Formula	Symmetry	Case	Theory	Remark	Result	experimental value
ZrIn₃	Pm-3m, cubic	-	PET-MAD-S 1.6 (machine-learned potential)	-	volume 22.4 Å3/atom	-
SrSnN₂	P4/nmm, tetragonal	-	PET-MAD-S 1.6 (machine-learned potential)	-	volume 16.6 Å3/atom	-
ordered Sn₀.₅Ge₀.₂₅Si₀.₂₅	P-4m2, tetragonal	P = 1.5 GPa	GFN1-xTB (tight binding)	-	volume 27.3 Å3/atom	-
In₂Ga₃AlAs₆	Cm, monoclinic	+2% [100] uniaxial strain	GLLB-SC	-	calculated minimum direct band gap 0.576 eV	-
NbMo₂	Fmmm, orthorhombic	-	PET-MAD-S 1.6 (machine-learned potential)	-	shear modulus (VRH average) 76.96 GPa; isotropic Young's modulus in the Voigt–Reuss–Hill (VRH) scheme 199.0 GPa; ν (Hill average) 0.293; aggregate compressional wave velocity V_P 5.238 km/s; transverse elastic wave velocity in the polycrystal 2.833 km/s; elastic Debye temperature θ_D 370.2 K	-
Hg₅SSe₂Te₂	R3m, rhombohedral	-	revPBE	-	volume 32.1 Å3/atom	-
YSeH	P-6m2, hexagonal	+1.5% biaxial (0001) strain at constant perpendicular cell length	DFT (PBE)	-	m_e* 0.28 m_0	-
Mn₂CoPtNi₁₂	I4/mmm, tetragonal	-	WC	-	calculated bandgap 0.00 eV	-
Li₂CrCoP₂	P-4m2, tetragonal	-	PET-OMat-S (machine-learned potential)	-	wavenumber of the lowest-lying optical phonon at the Brillouin zone centre (negative if imaginary) 192.4 cm⁻¹	-
VNCl	Cmmm, orthorhombic	-	DFT (PBE)	-	calculated bandgap 0.00 eV	-
ordered Mg₀.₂Zn₀.₈O	C2/m, monoclinic	biaxially strained by -0.5% in the (001) plane	DFT (PBEsol)	-	wavenumber of the lowest-lying optical phonon at the Brillouin zone centre (negative if imaginary) 123.9 cm⁻¹; orientationally averaged electronic relative permittivity ε_r,∞ 4.895; n_avg (long-wavelength limit, mean over directions) 2.212	-
ordered SnS₀.₅Se₀.₅	-	isolated sheet, +2.4% uniaxial strain along the shortest lattice vector	SCAN	-	strain energy 2.861 meV/atom; σ_2D (uniaxial, tensile positive) 0.810 N/m	-
CoPtPd2Si4	Pm	+2% uniaxial strain along [010]	DFT (PBEsol)	-	electronic DOS in a window of about ±0.2 eV centered on the Fermi energy 0.281 states/eV per atom; strain energy 1.425 meV/atom; stress along the uniaxial loading direction (positive for tension) 1.872 GPa	-
WMoS3Te	P3m1	-3% biaxial strain in the (0001) plane	HSE06 hybrid DFT	-	calculated minimum direct band gap 1.485 eV	-
Cu₂InGaO₄	P-3m1, trigonal	biaxially strained by -2.4% in the (0001) plane	MACE-MPA-0 (machine-learned potential)	-	strain energy 10.02 meV/atom; direction-averaged in-plane stress σ_ip (positive for tension) -5.200 GPa	-
ordered Sc₀.₈Ga₀.₂N	Immm, orthorhombic	in the unit cell of Sc₄InN₅	r2SCAN meta-GGA	-	hole effective mass (harmonic mean over directions) 0.416 m_0; shear modulus (VRH average) 118.5 GPa; isotropic Young's modulus in the Voigt–Reuss–Hill (VRH) scheme 288.4 GPa; ν (Hill average) 0.216; aggregate compressional wave velocity V_P 8.473 km/s	-
RuFeGa₂	P4/mmm, tetragonal	P = 6 GPa	DFT (PBE)	-	electronic DOS in a window of about ±0.2 eV centered on the Fermi energy 0.973 states/eV per atom; average electron speed at the Fermi level 3.163 10⁵ m/s; near-E_F spin polarization -55.29 %; maximum local spin moment 1.002 Bohr magnetons	-
YBaCuCrO₅	P4mm, tetragonal	-	PET-OMat-S (machine-learned potential)	-	elastic tensor component C44 41.42 GPa	-
RhCuAl₂	P4/mmm, tetragonal	-	RPBE	-	calculated bandgap 0.00 eV	-
Na₂InSn	P6₃/mmc, hexagonal	-	DFT (PBE)	-	electronic DOS in a window of about ±0.2 eV centered on the Fermi energy 0.510 states/eV per atom	-
BiCrTiO₅	C2/m, monoclinic	-	PBE+U	-	unit-cell parameter a 12.11 Å; unit-cell edge length b 6.876 Å; c-axis lattice parameter 5.967 Å; cell angle beta (conventional cell) 101.2 degrees	-
CaVCrO₄	Imma, orthorhombic	-	PET-OMat-S (machine-learned potential)	-	bulk modulus K 149 GPa	-
BaSrTi₂O₆ (BST 50/50)	Fm-3m, cubic	biaxially strained by -1.2% in the (001) plane	DFT (PBE)	-	m_e* 0.57 m_0	-
D03 Ni₃Sb	-	-	LAK	doubtful: it includes the strain energy of another functional's geometry	enthalpy of formation 0.01 eV per atom	Ni3Sb (δ, Pmmn): formation enthalpy = -0.195 eV/atom
LiInOTe	Pmm2, orthorhombic	biaxially strained by -1.5% in the (001) plane	r2SCAN meta-GGA	doubtful: it relaxed to a cell whose proportions differ from the given one's by over 8%	volume 21.2 Å3/atom	-
As2PI	P3m1	-	DFT-LDA	doubtful: it includes the strain energy of another functional's geometry	enthalpy of formation -0.04 eV per atom	-
YFe₅	P6/mmm, hexagonal	-	rev-vdW-DF2	-	magnetic moment per atom 1.46 μB per atom	-
TiSn₂S₆	-	isolated sheet, biaxial in-plane strain ε = +0.75%	DFT-LDA	-	strain energy 1.045 meV/atom; mean in-plane stress (σ_xx + σ_yy)/2 (negative in compression) 0.666 N/m	-
VW4N5	P-6m2	-0.75% biaxial strain in the (0001) plane	DFT (PBE)	-	electronic DOS in a window of about ±0.2 eV centered on the Fermi energy 0.458 states/eV per atom; strain energy 2.385 meV/atom; direction-averaged in-plane stress σ_ip (positive for tension) -5.050 GPa	-
Ga₄Sb₃Bi	P-4m2, tetragonal	-	DFT (PBE)	-	bulk modulus K 42 GPa	-
WTa₃SeTe₇	Pm, monoclinic	-	r2SCAN+rVV10	-	enthalpy of formation -0.35 eV per atom	-
SnCdO2	P4mm	on the lattice of SnMgO2	HSE06@PBE	-	calculated bandgap 0.97 eV	-